Task: estimate the PBEsol on rescaled r²SCAN geometries result for a freestanding NW (wire axis ∥ [100], D = 0.61 nm) of Cu [Fm-3m, cubic] (9 atoms per unit cell, T = 300 K, transport along the wire axis) (remark: not checked against measurements).
Answer: ballistic electrical conductance for a chemical potential shift of -0.2 eV 3.16 G₀, ballistic electrical conductance for a chemical potential shift of -0.1 eV 4.61 G₀, ballistic electrical conductance for a chemical potential shift of +0.1 eV 5.98 G₀ and ballistic electrical conductance for a chemical potential shift of +0.2 eV 6.01 G₀

Task: estimate the RPBE on rescaled r²SCAN geometries result for a free-standing 0.42 nm diameter [110] nanowire of NbP [I41md] (4 atoms per repeat, as Nb2P2, 300 K, current along the wire) (remark: not checked against measurements; the relaxation wasn't fully converged).
Answer: ballistic electrical conductance for a chemical potential shift of -0.2 eV 1.49 G₀, ballistic electrical conductance for a chemical potential shift of -0.1 eV 1.50 G₀, ballistic electrical conductance for a chemical potential shift of +0.1 eV 2.12 G₀ and ballistic electrical conductance for a chemical potential shift of +0.2 eV 2.13 G₀

Task: estimate the PBEsol on rescaled r²SCAN geometries result for a free-standing 0.79 nm diameter [100] nanowire of Ta [Im-3m] (9 atoms per repeat, 300 K, current along the wire) (remark: not checked against measurements; functionals differ widely on its moments; its moments gain little, and may vanish with more k-points).
Answer: ballistic electrical conductance for a chemical potential shift of -0.2 eV 10.9 G₀, ballistic electrical conductance for a chemical potential shift of -0.1 eV 13.1 G₀, ballistic electrical conductance for a chemical potential shift of +0.1 eV 9.86 G₀ and ballistic electrical conductance for a chemical potential shift of +0.2 eV 8.75 G₀

Q: What does PBEsol on rescaled r²SCAN geometries give for a freestanding NW (wire axis ∥ [100], D = 1.66 nm) of NiSi<sub>2</sub> [Fm-3m, cubic] (90 atoms/cell, cell formula Ni<sub>30</sub>Si<sub>60</sub>, 300 K, I ∥ wire axis) (remark: not checked against measurements; the k-mesh may miscount a channel)?
A: The conductance in the ballistic limit is 10.4 G₀, the ballistic conductance per unit cross-sectional area is 0.370 ×10¹⁵ S/m², the ballistic conductance per unit area relative to bulk is 0.669 and the conductivity ratio σ/σ<sub>bulk</sub> assuming equal, constant relaxation times is 0.300.

Q: What does PBEsol on rescaled r²SCAN geometries give for a freestanding NW (wire axis ∥ [111], D = 1.24 nm) of Nb [Im-3m, cubic] (19 atoms per unit cell, T = 300 K, transport along the wire axis) (remark: not checked against measurements; functionals differ widely on its moments)?
A: The conductance in the ballistic limit is 14.8 G₀, the ballistic conductance per unit cross-sectional area is 0.972 ×10¹⁵ S/m², the ballistic conductance per unit area relative to bulk is 0.507 and the conductivity ratio σ/σ<sub>bulk</sub> assuming equal, constant relaxation times is 0.317.

Task: estimate the r2SCAN result for a freestanding NW (wire axis ∥ [0001], D = 0.61 nm) of WC [P-6m2, hexagonal] (8 atoms/cell, cell formula W<sub>4</sub>C<sub>4</sub>, 300 K, I ∥ wire axis) (remark: not checked against measurements; partly reconstructed from the ideal cut; magnetic here, unlike the bulk, perhaps spuriously; functionals differ widely on its moments).
Answer: ballistic electrical conductance for a chemical potential shift of -0.2 eV 3.25 G₀, ballistic electrical conductance for a chemical potential shift of -0.1 eV 3.49 G₀, ballistic electrical conductance for a chemical potential shift of +0.1 eV 3.69 G₀ and ballistic electrical conductance for a chemical potential shift of +0.2 eV 4.34 G₀

Task: estimate the RPBE on rescaled r²SCAN geometries result for a free-standing 0.65 nm diameter [100] nanowire of Al3Sc [Pm-3m] (8 atoms per repeat, as Al6Sc2, 300 K, current along the wire) (remark: not checked against measurements).
Answer: conductance in the ballistic limit 3.72 G₀, ballistic conductance per unit cross-sectional area 0.843 ×10¹⁵ S/m², ballistic conductance per unit area relative to bulk 1.47 and conductivity ratio σ/σ<sub>bulk</sub> assuming equal, constant relaxation times 0.730

Task: estimate the PBEsol + non-self-consistent spin-orbit coupling on rescaled r²SCAN geometries result for a free-standing 0.48 nm diameter [2-1-10] nanowire of NbSi2 [P6222] (6 atoms per repeat, as Nb2Si4, 300 K, current along the wire) (remark: not checked against measurements; partly reconstructed from the ideal cut).
Answer: ballistic electrical conductance for a chemical potential shift of -0.2 eV 0.996 G₀, ballistic electrical conductance for a chemical potential shift of -0.1 eV 0.863 G₀, ballistic electrical conductance for a chemical potential shift of +0.1 eV 1.78 G₀ and ballistic electrical conductance for a chemical potential shift of +0.2 eV 2.96 G₀